Computed values

r2SCAN predicts that Fe migration by the interstitial mechanism in Ti5Si3 (P63/mcm) has a Fe magnetic moment at the saddle point of 1.85 μ_B, a V$_{rel}$ (saddle point) of 11.6 Å³, a minimum Fe-Ti distance at the transition state of 2.31 Å and a minimum Fe-Si distance at the transition state of 2.98 Å.

RPBE on r²SCAN geometries predicts that vacancy-mediated migration of Fe in Mo$_{3}$Si (molybdenum silicide) (No. 223) (on Mo's site, paired with a vacancy of Mo) has a Fe magnetic moment at the saddle point of 1.49 μ_B.